With r²SCAN+rVV10 shifted to the HSE06 gap, we obtain for C₃H₄LiN₇O (P1̄) an index of refraction at 589 nm along a principal axis tilted 23° from a of 1.48, a refractive index at 589 nm in a direction 13° from the b axis of 1.82 and a RI at 589 nm (close to the ab-plane normal) of 1.92.
Calculations on K₂SmTmTe₄ (potassium samarium thulium telluride) (P2/m) with r²SCAN+rVV10 shifted to the HSE06 gap yield a n(589 nm, E ⊥ ab) of 2.59, an a-axis refractive index at 589 nm of 2.93 and a refractive index for 589 nm light polarised parallel to the b-axis of 2.93.
Calculations on Bi₂(SO₄)₃ (bismuth(III) sulfate) (R3̄c) with r²SCAN shifted to the HSE06 gap yield an ordinary-ray index of refraction at a wavelength of 589 nm of 1.70 and a n_c(589 nm) of 1.71.
Calculations on PbSnBr₄ (lead tin bromide) (P2/m) with r²SCAN shifted to the HSE06 gap+SOC yield an a-axis refractive index at 589 nm of 2.38, a refractive index for 589 nm light polarised parallel to the b-axis of 2.49 and a n_c(589 nm) of 2.49.
With r²SCAN+rVV10 shifted to the HSE06 gap, we obtain for NH₄BC₄N₄ (I4₁/a) an ordinary-ray index of refraction at a wavelength of 589 nm of 1.59 and a n_c(589 nm) of 1.60.
With r²SCAN+rVV10 shifted to the HSE06 gap, we obtain for BaI2 (P-62m) an ordinary-ray index of refraction at a wavelength of 589 nm of 2.13 and a n_c(589 nm) of 2.10.
With r²SCAN+rVV10 shifted to the HSE06 gap, we obtain for Rb₅KBi₂ intermetallic (P6̄m2) an ordinary-ray index of refraction at a wavelength of 589 nm of 2.20 and a n_c(589 nm) of 2.49.
Calculations on Li₃BaTcN₃ (lithium barium technetium nitride) (R3̄) with r²SCAN shifted to the HSE06 gap yield an ordinary-ray index of refraction at a wavelength of 589 nm of 3.01 and a n_c(589 nm) of 3.05.